Within r2SCAN ΔSCF on r2SCAN+rVV10 geometries, a surface Ga atom (bonded to 3 As, and to Cl of the adsorbate; 0.6 Å below the adsorbate-free surface's top heavy atom) beside intact adsorbed Cl2 on clean GaAs(110) (adsorbed at a surface density of 0.74 × 10¹⁴ per cm²) (remark: its lab check passed, but had no case like this; at best metastable, as a reacted form is lower) is found to have a core-level Ga 2p3/2 binding-energy shift (relative to the substrate's own line) of 0.27 eV, an initial-state part of the Ga 2p3/2 shift (relative to the substrate's own line) of 0.10 eV and a final-state (screening) part of the Ga 2p3/2 shift (relative to the substrate's own line) of 0.17 eV. Within HSE06 ΔSCF on r2SCAN+rVV10 geometries, a Ga atom (in C2H6Ga; bonded to 2 C, and to 2 N of the surface) of the adsorbed product of the step N-H* + GaMe3 → N-GaMe2* + CH4 on GaN(10$\bar{1}$0) fully covered with Ga-NH$_{2}$ and N-H groups (one NH$_{2}$ per top Ga, one H per top N) (adsorbed at a surface density of 1.01 × 10¹⁴ per cm²) (remark: not checked against measurements; the product may have lower forms) is found to have a core-level Ga 2p3/2 binding-energy shift (relative to Ga bonded to 3 C in gaseous GaMe3) of -2.14 eV. Within HSE06 ΔSCF on r2SCAN+rVV10 geometries, a surface Ga atom (bonded to 3 As, and to O of the adsorbate; 0.6 Å below the adsorbate-free surface's top heavy atom) beside intact adsorbed RuO4 on clean In$_{0.5}$Ga$_{0.5}$As(110) (adsorbed at a surface density of 0.69 × 10¹⁴ per cm²) (remark: its lab check passed, but had no case like this; the alloy is an ordered stand-in; a bond of the surface opens) is found to have a core-level Ga 2p3/2 binding-energy shift (relative to the substrate's own line) of -0.05 eV. Within HSE06 ΔSCF on r2SCAN+rVV10 geometries, a Ga atom (bonded to 3 I, and to O of the surface) of intact adsorbed GaI3 on α-cristobalite SiO$_{2}$(101) surface with 4.9 single silanol groups per nm² (adsorbed at a surface density of 0.61 × 10¹⁴ per cm²) (remark: not checked against measurements) is found to have a core-level Ga 2p3/2 binding-energy shift (relative to Ga bonded to 3 I in gaseous GaI3) of -1.01 eV. A Ga atom (in C4H10Ga; bonded to 2 C, and to 2 O of the surface) of the adsorbed product of the step GaEt3 → GaEt2* + Et* on bare monoclinic-phase HfO$_{2}$ ($\bar{1}$11) substrate (adsorbed at a surface density of 0.76 × 10¹⁴ per cm²) was studied in PBEsol ΔSCF on r2SCAN+rVV10 geometries (remark: not checked against measurements; the product may have lower forms), where its core-level Ga 2p3/2 binding-energy shift (relative to Ga bonded to 3 C in gaseous GaEt3) equals -0.76 eV. Within RPBE ΔSCF on r2SCAN+rVV10 geometries, a Ga atom (in C2H6Ga; bonded to 2 C, and to 3 Pt of the surface) of the adsorbed product of the step GaMe3 → GaMe2* + Me* on pristine Pt(111) (adsorbed at a surface density of 0.94 × 10¹⁴ per cm²) (remark: not checked against measurements; the program warned about the relaxation's electronic state; the product may have lower forms) is found to have a core-level Ga 2p3/2 binding-energy shift (relative to Ga bonded to 3 C in gaseous GaMe3, after adding the adsorbate-free surface's work function) of -1.62 eV. A surface Ga atom (bonded to 5 O; 1.7 Å below the adsorbate-free surface's top heavy atom) beside reacted AlEt3 (split into C4H10Al (on Ga and O) and C2H5 (on Ga)) on pristine (010) facet of β-phase Ga$_{2}$O$_{3}$ (adsorbed at a surface density of 0.73 × 10¹⁴ per cm²) was studied in r2SCAN ΔSCF on r2SCAN+rVV10 geometries (remark: its lab check passed, but had no case like this; the surface is metastable, as it has a lower form; other products may be lower), where its core-level Ga 2p3/2 binding-energy shift (relative to the substrate's own line) equals 0.43 eV, its initial-state part of the Ga 2p3/2 shift (relative to the substrate's own line) equals 0.48 eV and its final-state (screening) part of the Ga 2p3/2 shift (relative to the substrate's own line) equals -0.05 eV. Within PBEsol ΔSCF on r2SCAN+rVV10 geometries, a Ga atom (in CH3Ga; bonded to C, and to 3 O of the surface) of the adsorbed product of the step O-H* + O-GaMe2* → (O)2GaMe* + CH4 (earlier: GaMe3 binds at O-H and loses Me as CH4) on α-Al$_{2}$O$_{3}$ (0001) (hydroxylated, bridging OH: 15.3 nm⁻²) (adsorbed at a surface density of 0.73 × 10¹⁴ per cm²) (remark: not checked against measurements; the product may have lower forms) is found to have a core-level Ga 2p3/2 binding-energy shift (relative to Ga bonded to 3 C in gaseous GaMe3) of -2.00 eV.